Simulation summary

rearranged form of amorphous HfO2 with F, then modified (added HF: 3.3 per nm²), recoil ejection of OH from the surface, 8.114 eV of recoil energy imparted along the outward normal to the entire OH moiety, attached via 3 O–Hf bonds with its O lying 3.07 Å beneath the topmost atom, 1.19 nm² simulation cell, 0 K, single run | r²SCAN molecular dynamics (remark: a learned potential made the glass) | kinetic energy of OH along the surface normal at t = 77.11 fs: 0.51 eV | kinetic energy of OH along the surface normal at t = 98.53 fs: 0.42 eV